compound; space group; theory; result
Y5NS4; I4/mmm; DFT (r2SCAN); "interband ε2 (3 eV) 1.4; interband ε2 (5 eV) 4.7"
cubic Laves phase terbium dialuminide; -; DFT (r2SCAN); "interband ε2 (3 eV) 15; interband ε2 (5 eV) 6.2"
AuNb2Se6; C2/m; r2SCAN+rVV10; "interband ε2 (0.5 eV) 16; interband ε2 (0.75 eV) 13; interband ε2 (1 eV) 11; interband ε2 (1.25 eV) 7.3; interband ε2 (1.5 eV) 5.9; interband ε2 (2 eV) 9.3"
Mg2Ni3Ga; P6_3/mmc; DFT (r2SCAN); "interband ε2 (0.5 eV) 66; interband ε2 (0.75 eV) 52; interband ε2 (1 eV) 45; interband ε2 (1.25 eV) 31; interband ε2 (1.5 eV) 26; interband ε2 (2 eV) 15"
Sc5Ru4Au; P4/mmm; DFT (r2SCAN); "interband ε2 (3 eV) 14; interband ε2 (5 eV) 12"
CeNi4PdH7; F-43m; DFT (r2SCAN); "interband ε2 (3 eV) 8.3; interband ε2 (5 eV) 4.3"
SrPtSbO6; P312; DFT (r2SCAN); "interband ε2 (3 eV) 0.28; interband ε2 (5 eV) 4.7"
MnFe4B2P; I4/mcm; DFT (r2SCAN); "interband ε2 (3 eV) 11; interband ε2 (5 eV) 8.8"
titanium; Ibam; DFT (r2SCAN); "interband ε2 (3 eV) 20; interband ε2 (5 eV) 7.2"
Zr2TiN3; I4/mmm; DFT (r2SCAN); "interband ε2 (3 eV) 1.7; interband ε2 (5 eV) 5.2"
LaRhPt2Ga4; R-3m; DFT (r2SCAN); "interband ε2 (0.5 eV) 20; interband ε2 (0.75 eV) 44; interband ε2 (1 eV) 49; interband ε2 (1.25 eV) 29; interband ε2 (1.5 eV) 19; interband ε2 (2 eV) 14"
Ti4TaB6; Cmmm; DFT (r2SCAN); "interband ε2 (0.5 eV) 43; interband ε2 (0.75 eV) 30; interband ε2 (1 eV) 26; interband ε2 (1.25 eV) 23; interband ε2 (1.5 eV) 23; interband ε2 (2 eV) 20"
ZrCo5B2; Immm; DFT (r2SCAN); "interband ε2 (3 eV) 16; interband ε2 (5 eV) 8.1"
ScIrSn; P6_3/mmc; DFT (r2SCAN); "interband ε2 (0.5 eV) 17; interband ε2 (0.75 eV) 26; interband ε2 (1 eV) 21; interband ε2 (1.25 eV) 10; interband ε2 (1.5 eV) 12; interband ε2 (2 eV) 17"
CsSnI4; Cmcm; r2SCAN+rVV10; "interband ε2 (3 eV) 2.5; interband ε2 (5 eV) 3.1"
Ba2Ge2Bi; Cmmm; r2SCAN+rVV10; "interband ε2 (3 eV) 13; interband ε2 (5 eV) 6.4"